Simulation summary

Within PBE+D3(BJ), 2H-WSe<sub>2</sub> (-2% biaxial strain in the (0001) plane) is found to have a computed band gap E<sub>g</sub> of 0.9 eV. As measured, unstrained WSe2 (2H, P63/mmc) has a band gap of 1.2 eV (bulk, indirect).

RuCoNiSi6 (P3m1) was studied in MACE-MPA-0 (machine-learned potential), where its V/N equals 14 Å^3/atom.

Within PET-OMAD-S (machine-learned potential), Zn<sub>4</sub>S<sub>3</sub>O (Cm) (+1.2% biaxial strain in the (010) plane) is found to have a V/N of 17 Å^3/atom.

Within SevenNet-0 (machine-learned potential), K<sub>2</sub>AuF<sub>4</sub> (C2/m) (started as P2/c) is found to have a relative energy E<sub>rel</sub> (reference: C2/m structure) of 0.00 meV per atom.

Within PBE0@PBE, K<sub>2</sub>Ca<sub>2</sub>AsBi (P4mm) is found to have a computed band gap E<sub>g</sub> of 2.1 eV.

BaNa2S2 (P-3m1) (on the lattice of BaAg2S2) was studied in DFT (PBEsol), where its lowest optical-branch frequency at the BZ center (negative for an imaginary mode) equals 131.1 cm^-1, its ε<sub>∞</sub> (isotropic average) equals 4.362, its n<sub>avg</sub> (long-wavelength limit, mean over directions) equals 2.088 and its birefringence Δn (n<sub>e</sub> − n<sub>o</sub>) equals -0.069.

MgSc2SiO6 (P-6m2) (at 3 GPa) was studied in DFT (PBEsol), where its computed min. direct gap equals 2.125 eV.

NbTa<sub>2</sub>Si<sub>6</sub> (C2/m) was studied in DFT-LDA (remark: doubtful: it includes the strain energy of another functional's geometry), where its E<sub>form</sub> equals -0.5 eV atom⁻¹.

Within DFT (PBE), RhCuAl<sub>2</sub> (P4/mmm) (remark: without LO-TO splitting) is found to have a highest phonon wavenumber at q = 0 (without LO–TO splitting) of 352 cm^-1.

Within DFT (PBEsol), Mn<sub>2</sub>FeNi (P4mm) (+1.5% uniaxial strain along [100]) (remark: doubtful) is found to have a computed band gap E<sub>g</sub> of 0.0 eV.

Ca<sub>2</sub>PbSnO<sub>6</sub> (I4/m) (at 6 GPa) was studied in DFT (PBE), where its computed min. direct gap equals 1.416 eV.

Within HSE06 hybrid DFT, FeTe (Cmme) (+2.4% biaxial strain in the (001) plane) is found to have a net spin moment of 0.0 μB/atom.

Within PET-OMat-S (machine-learned potential), NaScZn<sub>4</sub>N<sub>4</sub> (P2/m) is found to have a V/N of 12 Å^3/atom.

Within SevenNet-0 (machine-learned potential), LiGa<sub>2</sub> (P6/mmm) is found to have a lowest optical-branch frequency at the BZ center (negative for an imaginary mode) of 68.55 cm^-1.

Within DFT (PBE), Hf<sub>3</sub>Si<sub>3</sub>N<sub>8</sub> (Pm) (on the lattice of Ge3Si3N8) is found to have an electron band mass of 0.77 m0.

Within DFT (PBEsol), a sheet of CrAsSe<sub>4</sub> is found to have a cell parameter a of 3.415 angstrom, a lattice parameter b of 6.350 angstrom, an average distance from each atom to its closest neighbor of 2.470 angstrom, a thickness t measured between outermost atomic centres of 2.966 angstrom, a d<sub>min</sub>(Cr–first shell) of 2.446 angstrom and a maximum first-shell Cr–neighbour separation r<sub>max</sub> of 2.460 angstrom.

wurtzite SiGe was studied in DFT (PBE), where its Hill shear modulus equals 54.34 GPa, its polycrystalline Young's modulus (Hill) equals 131.2 GPa, its second-order elastic constant C<sub>11</sub> equals 155.5 GPa, its second-order elastic constant C<sub>12</sub> equals 40.72 GPa and its second-order elastic constant C<sub>13</sub> equals 25.75 GPa.

Within MACE-MPA-0 (machine-learned potential), MgPtTiO<sub>4</sub> (Imma) is found to have an E<sub>form</sub> of -2.1 eV atom⁻¹.

WMoS2Se2 (Pm) was studied in PET-OMAD-S+D3(BJ) (machine-learned potential), where its lowest optical-branch frequency at the BZ center (negative for an imaginary mode) equals 32.92 cm^-1.

Within DFT (PBE), Al<sub>4</sub>As<sub>3</sub>PO<sub>16</sub> (I-4) (-3% uniaxial strain along [001]) is found to have a mean ε<sub>trans</sub> of 1.127 %.

L12 YPd<sub>3</sub> (Pm-3m) was studied in DFT (PBEsol), where its computed band gap E<sub>g</sub> equals 0.0 eV. In experiments on it, the band gap is 0 eV (a metal, no gap).

A sheet of HfTiS2Se2 (+1% uniaxial strain along a shortest lattice vector) was studied in r2SCAN meta-GGA, where its computed min. direct gap equals 0.446 eV.

SnGeSi2O8 (Pm) (-2% biaxial strain in the (010) plane) was studied in rigid-ion Morse (force field), where its V/N equals 9 Å^3/atom.

Co2PCl (R3m) (at 4 GPa) was studied in rev-vdW-DF2, where its ΔV/V equals -7.584 %.